Crystal & Space group & Case & Theory & Remark & Result \\
\hline
CrVO4-type indium(III) phosphate & - & S substitutional on O (S_O), site 8g at 0.24 0.47 0.25, in the growth that favours it most & r2SCAN with HSE06 band edges & - & formation energy with Fermi level at valence band top (charge +1) 0.35 eV; formation energy with Fermi level at valence band top (charge 0) 1.28 eV \\
Ag3SbSe2S2 & C2 & Er on Ag's site, site 2a at 0 0 0 & r2SCAN+rVV10 with HSE06 band edges & further charges may be stable & zero phonon line (electron capture at charge +1) 0.57 eV; relaxation energy (electron capture at charge +1) 0.48 eV; mean phonon energy (electron capture at charge +1) 17 meV; classical barrier to nonradiative capture (electron capture at charge +1) 0.00 eV \\
LiSiB₆ & #64 & (110) surface, top layer B, then B and LiSiB₄, from the bulk band edges & HSE06 hybrid DFT & - & electron affinity 2.79 eV \\
m-zirconium oxide & - & F-C pair (Fᵢ–C_O) & HSE06 hybrid DFT & C_O–F_i(+3) can rearrange into a lower defect; C_O–F_i can rearrange into a lower defect; the host may rearrange around C_O(+4); F_i can rearrange into a lower defect & binding energy (positive if they attract) (C_O(+4) + F_i(-1) → C_O–F_i(+3)) 2.42 eV \\